Calculations on the rhombohedral SrNiH6 (11-20) surface (R-3m) (7.0 Å thick) with MACE-MPA-0+D3(BJ) (machine-learned potential) yield a surface formation energy of 0.89 J/m2.